| compound | space group | system | method | result |
|---|---|---|---|---|
| La₃NbO₇(110) surface | C222₁ | outermost layer O, subsurface 2 O and, on the other side, outermost layer O, subsurface O and 2 O | r2SCAN meta-GGA | mean surface energy 0.87 J/m²; filled surface states above valence top 0.36 eV; mean tensile surface stress averaged over directions 1.3 N/m |
| Zr₅NiSb₃(0001) surface | P6₃/mcm | outermost layer Zr₂Ni, subsurface Zr₃Sb₃ and, on the other side, outermost layer Zr₃Sb₃, subsurface Zr₂Ni | r2SCAN meta-GGA | mean surface energy 1.41 J/m²; mean tensile surface stress averaged over directions 1.4 N/m |
| chalcopyrite MgSnSb₂(101) surface | - | outermost layer half a layer of Sb, subsurface Mg, Sb and Sn | r2SCAN+rVV10 | mean surface energy 0.63 J/m²; empty surface states below conduction bottom 0.44 eV; mean tensile surface stress averaged over directions 1.6 N/m |
| spinel copper cobalt sulfide(100) surface | - | outermost layer 2 S, subsurface 2 Co and, on the other side, outermost layer Cu, subsurface 2 S | r2SCAN meta-GGA | mean surface energy 0.90 J/m²; mean tensile surface stress averaged over directions -0.3 N/m |
| CdGaSbS | R3m | (01-18) surface, ending in GaSb over CdS and, on the other side, ending in CdS over GaSb | r2SCAN+rVV10 | mean surface energy 0.60 J/m²; mean tensile surface stress averaged over directions 0.5 N/m |
| CdSb₂(100) surface | I4₁22 | outermost layer Sb, subsurface 2 Cd and, on the other side, outermost layer 2 Sb, subsurface Sb | r2SCAN+rVV10 | mean surface energy 0.52 J/m²; mean tensile surface stress averaged over directions 0.5 N/m |
| La₇Pt₃(0001) surface | P6₃mc | outermost layer half a layer of La, subsurface 3 La and, on the other side, outermost layer half a layer of La, subsurface 3 Pt | r2SCAN meta-GGA | mean surface energy 0.87 J/m²; mean tensile surface stress averaged over directions 0.2 N/m |
| AgInTeSe(101) surface | I2₁2₁2₁ | outermost layer Te, subsurface In and, on the other side, outermost layer Ag, subsurface Se | r2SCAN+rVV10 | mean surface energy 0.43 J/m²; mean tensile surface stress averaged over directions 0.1 N/m |
| HfNiIrAl(111) surface | F4̄3m | outermost layer half a layer of Ni, subsurface Hf and, on the other side, outermost layer half a layer of Ni, subsurface Al | r2SCAN meta-GGA | mean surface energy 2.06 J/m²; mean tensile surface stress averaged over directions 2.6 N/m |
| SrTiVO₅(001) surface | C2/c | outermost layer half a layer of O, subsurface half a layer of O and Ti and, on the other side, outermost layer half a layer of O, subsurface half a layer of O and SrVO | r2SCAN meta-GGA | mean surface energy 1.22 J/m²; mean tensile surface stress averaged over directions -1.1 N/m |
| Mg₂CoIr₅B₂(100) surface | P4/mbm | outermost layer B, subsurface Ir and, on the other side, outermost layer Mg, subsurface Ir | r2SCAN meta-GGA | mean surface energy 2.37 J/m²; mean tensile surface stress averaged over directions 1.4 N/m |
| YBi₂Cu₂O₄Se₂(001) surface | I4/mmm | outermost layer Se, subsurface 2 Cu and, on the other side, outermost layer Bi, subsurface 2 O | r2SCAN meta-GGA | mean surface energy 0.59 J/m²; mean tensile surface stress averaged over directions -0.8 N/m |
| Ag₂InAlTe₄(101) surface | I4̄ | outermost layer Ag, subsurface Te and, on the other side, outermost layer Te, subsurface Al, Te and In | r2SCAN+rVV10 | mean surface energy 0.44 J/m²; mean tensile surface stress averaged over directions 0.2 N/m |
| Ta₃S₅(212̄) surface | P1 | outermost layer 2 Ta (out of 5 Ta), subsurface 5 S and, on the other side, outermost layer 3 Ta (out of 5 Ta), subsurface TaS₅ | r2SCAN meta-GGA | mean surface energy 1.36 J/m²; mean tensile surface stress averaged over directions 1.0 N/m |
| strontium triarsenide (SrAs₃) | C2/m | (110) surface, outermost layer As, subsurface As and, on the other side, outermost layer Sr, subsurface As | r2SCAN+rVV10 | mean surface energy 0.76 J/m²; mean tensile surface stress averaged over directions 0.7 N/m |
| Ta6Co16Si7 | Fm-3m | (111) surface, ending in 3 Ta over 3 Co and, on the other side, ending in 3 Co over Co2Si4 | r2SCAN meta-GGA | mean surface energy 2.85 J/m²; mean tensile surface stress averaged over directions 1.3 N/m |
| Sc₃Ni₂Zn₃(101̄0) surface | P6̄2m | outermost layer half a layer of ScZn, subsurface Zn | r2SCAN meta-GGA | mean surface energy 1.54 J/m²; mean tensile surface stress averaged over directions 0.7 N/m |
| MgPdSi(001) surface | P2₁/c | outermost layer half a layer of Pd, subsurface Mg and, on the other side, outermost layer half a layer of Pd, subsurface Pd | r2SCAN meta-GGA | mean surface energy 1.39 J/m²; mean tensile surface stress averaged over directions 1.3 N/m |
| Y₈SiAs₄S₃(011̄2) surface | R3̄m | outermost layer Y₄SiAs₂S, subsurface Y₄As₂S₂ and, on the other side, outermost layer Y₄As₂S₂, subsurface Y₄SiAs₂S | r2SCAN meta-GGA | mean surface energy 0.73 J/m²; mean tensile surface stress averaged over directions 1.4 N/m |
| LaMg₂AuGa(001) surface | I4mm | outermost layer half a layer of Au, subsurface La and, on the other side, outermost layer half a layer of Au, subsurface 2 Mg | r2SCAN meta-GGA | mean surface energy 1.10 J/m²; mean tensile surface stress averaged over directions 0.4 N/m |
| Zr₄Ir₂N(100) surface | Fd3̄m | outermost layer Zr, subsurface 2 Ir and, on the other side, outermost layer 4 Zr, subsurface Zr | r2SCAN meta-GGA | mean surface energy 2.16 J/m²; mean tensile surface stress averaged over directions 2.4 N/m |
| Mg3V2Al18 | Fd-3m | (100) surface, ending in 2 Al over 4 Al (out of MgAl4) and 2 Al and, on the other side, ending in Mg (out of MgAl4) over 4 Al | r2SCAN meta-GGA | mean surface energy 1.25 J/m²; mean tensile surface stress averaged over directions 2.0 N/m |
| Sc₃IrAg₂(001) surface | Cmmm | outermost layer 3 Ag, subsurface 3 Sc and, on the other side, outermost layer 3 Sc, subsurface Ir₂Ag | r2SCAN meta-GGA | mean surface energy 1.26 J/m²; mean tensile surface stress averaged over directions 1.5 N/m |
| BaIn₂Te₂S₂(001) surface | Cccm | outermost layer half a layer of Ba, subsurface Te | r2SCAN+rVV10 | mean surface energy 0.45 J/m²; filled surface states above valence top 0.25 eV; mean tensile surface stress averaged over directions 0.1 N/m |